{"formula": "Cs2SnCl2I2", "sg": "I4/mmm", "case": "(100) surface, 11.1 Å film", "expt.": "bulk Cs2SnCl2I2 (I4/mmm): band gap = 2.62 eV", "xc": "DFT-PBEsol", "calculated smallest direct gap [eV]": 2.065}
{"formula": "(001) Na₄Se₄Sn surface", "sg": "P4̄2₁c", "case": "10.9 Å thick film", "xc": "HSEsol", "calculated smallest direct gap [eV]": 2.556}